Calculated properties

compound, space group, system, theory, remark, surface energy [J/m²]
V3B4, Immm, "(010) surface, 4.5 Å film", HISS, doubtful: it includes the strain energy of another functional's geometry, 4.7
HfCo2Ga5, I4/mmm, "(100) surface, 9.8 Å film", r2SCAN, -, 1.6
K2CuNbSe4, Fddd, "(010) surface, 10.0 Å film", r2SCAN, -, 0.2
A-type plutonium(III) oxide (0001) surface, -, thickness t = 11.7 Å, LDA+U, doubtful: it includes the strain energy of another functional's geometry, 1.2
La2WN4, Fddd, "(001) surface, 16.4 Å film", r²SCAN+SOC, doubtful: it includes the strain energy of another functional's geometry, 1.0
Ta11Nb (010) surface, "Cmmm, No. 65", thickness t = 7.0 Å, r2SCAN, -, 2.6
strontium hexafluorogermanate (SrGeF6), "Fm-3m, No. 225", "(110)-oriented surface, thickness t = 11.9 Å", r²SCAN+SOC, -, 0.6
sodium cyanamide (Na2CN2), "C2/m, No. 12", "(010)-oriented surface, thickness t = 19.8 Å", HSE06, -, 0.3
PdAsS (001) surface, "P2_13, No. 198", thickness t = 5.9 Å, r2SCAN, -, 0.5
orthorhombic LaYO3, Pnma, "(100) surface, 6.0 Å film", r2SCAN, -, 1.1
Cd4HgS4Se (010) surface, "Cm, No. 8", thickness t = 6.2 Å, r2SCAN, -, 0.4
Co2NiAgAl4 (100) surface, "Cmmm, No. 65", thickness t = 15.1 Å, r2SCAN, -, 1.9